| Compound | Case | Functional | Remark | Standard electrode potential vs SHE [V] |
|---|---|---|---|---|
| aqueous half-reaction [VOF3(OH)(H2O)]⁻ + H⁺ + e⁻ ⇌ [VOF3(H2O)]⁻ + H2O | - | r²SCAN-D4/SMD//B3LYP-D4 with 12 explicit outer waters | the method's mean absolute error on like measurements is 0.30 V | 0.63 |
| aqueous half-reaction [MoCl3(OH)2(H2O)]⁻ + H⁺ + e⁻ ⇌ [MoCl3(OH)(H2O)2]⁻ | - | r²SCAN-D4/SMD//B3LYP-D4 with 12 explicit outer waters | the method's mean absolute error on like measurements is 0.30 V | 0.02 |
| the aqueous half-reaction [MoF5(OH)]⁻ + e⁻ ⇌ [MoF5(OH)]²⁻ | - | LC-ωPBE-D3(BJ)/SMD//B3LYP-D4 with no outer waters and a literature proton hydration energy | the same calculation in ωB97M-V/SMD missed its lab check; the method's mean absolute error on like measurements is 0.44 V | 0.26 |
| aqueous half-reaction [Cu(C2H3N3)(H2O)5]²⁺ + e⁻ ⇌ [Cu(C2H3N3)(H2O)2]⁺ + 3 H2O | ligand, in any protonation state: 1,2,4-triazole | LC-ωPBE-D3(BJ)/SMD//B3LYP-D4 with no outer waters and a literature proton hydration energy | the same calculation in ωB97M-V/SMD missed its lab check; the method's mean absolute error on like measurements is 0.44 V | 0.93 |
| aqueous half-reaction [Cu(NO3)2(H2O)4] + e⁻ ⇌ [Cu(NO3)2(H2O)2]⁻ + 2 H2O | ligand, in any protonation state: nitrate | PBE0-D3(BJ)/SMD//B3LYP-D4 with 12 explicit outer waters | the method's mean absolute error on like measurements is 0.19 V | 0.21 |
| [Fe(C$_6$H$_4$O$_2$)(H$_2$O)$_4$]⁺(aq)/[Fe(C$_6$H$_4$O$_2$)(H$_2$O)$_4$](aq) half-cell | ligand, in any protonation state: catecholate | LC-ωPBE-D3(BJ)/SMD//B3LYP-D4 with no outer waters and a literature proton hydration energy | the same calculation in ωB97M-V/SMD missed its lab check; the method's mean absolute error on like measurements is 0.44 V; a ligand is largely a radical, so the oxidation state is only formal | 0.11 |
| aqueous half-reaction [Mn(OH)(H2O)5]²⁺ + e⁻ ⇌ [Mn(OH)(H2O)5]⁺ | - | ωB97M-V/C-PCM//B3LYP-D4 with no outer waters and a literature proton hydration energy | the same calculation in ωB97M-V/SMD missed its lab check | 1.53 |
| [RuF(OH)$_2$(H$_2$O)$_3$]⁺(aq)/[RuF(OH)$_2$(H$_2$O)$_3$](aq) half-cell | - | LC-ωPBE-D3(BJ)/SMD//B3LYP-D4 with no outer waters and a literature proton hydration energy | the same calculation in ωB97M-V/SMD missed its lab check; the method's mean absolute error on like measurements is 0.44 V | 0.73 |
| aqueous half-reaction [IrCl5(H2O)]⁻ + e⁻ ⇌ [IrCl5(H2O)]²⁻ | - | r²SCAN-D4/SMD//B3LYP-D4 with 12 explicit outer waters | the method's mean absolute error on like measurements is 0.30 V | 0.80 |
| aqueous half-reaction [Cu(CH3S)(H2O)4]⁺ + e⁻ ⇌ [Cu(CH3S)(H2O)2] + 2 H2O | ligand, in any protonation state: methanethiolate | PBE0-D3(BJ)/SMD//B3LYP-D4 with 12 explicit outer waters | the method's mean absolute error on like measurements is 0.19 V; a structure keeps a stray imaginary mode | 0.36 |
| aqueous half-reaction [Cu(H3SiO4)(H2O)5]⁺ + e⁻ ⇌ [Cu(H3SiO4)(H2O)] + 4 H2O | ligand, in any protonation state: silicate | ωB97M-V/SMD//B3LYP-D4 with no outer waters and a literature proton hydration energy | this method missed its lab check; the method's mean absolute error on like measurements is 0.49 V | 0.70 |
| aqueous half-reaction [MoF3(OH)(H2O)2] + e⁻ ⇌ [MoF3(OH)(H2O)2]⁻ | - | ωB97M-V/SMD//B3LYP-D4 with no outer waters and a literature proton hydration energy | this method missed its lab check; the method's mean absolute error on like measurements is 0.49 V | -0.48 |
| the aqueous half-reaction [Co(NH3)(H2O)5]³⁺ + e⁻ ⇌ [Co(NH3)(H2O)5]²⁺ | - | ωB97M-V/SMD//B3LYP-D4 with no outer waters and a literature proton hydration energy | this method missed its lab check; the method's mean absolute error on like measurements is 0.49 V | 2.48 |
| the aqueous half-reaction [CoF(H2O)5]²⁺ + e⁻ ⇌ [CoF(H2O)5]⁺ | - | ωB97M-V/C-PCM//B3LYP-D4 with no outer waters and a literature proton hydration energy | the same calculation in ωB97M-V/SMD missed its lab check | 2.80 |
| aqueous [SnF$_3$(H$_2$O)$_3$]⁺/[SnF$_3$]⁻ redox couple (2 e⁻, 3 H$_2$O released on reduction) | - | PBE0-D3(BJ)/SMD//B3LYP-D4 with no outer waters and a literature proton hydration energy | the same calculation in ωB97M-V/SMD missed its lab check; the method's mean absolute error on like measurements is 0.38 V | 0.50 |
| the aqueous half-reaction [WO(OH)(H2O)4]²⁺ + H⁺ + e⁻ ⇌ [W(OH)2(H2O)4]²⁺ | - | PBE0-D3(BJ)/SMD//B3LYP-D4 with no outer waters | the same calculation in ωB97M-V/SMD missed its lab check; the method's mean absolute error on like measurements is 0.38 V | -0.44 |